Computed values

We ran rev-vdW-DF2 on CHCCHCCHC adsorbed on Rh(100) and found that its d(C_ads–Rh_surf), shortest is 2.00 Å, its longest intra-adsorbate C-C bond length is 1.45 Å and its d(C–H) in the adsorbate is 1.10 Å.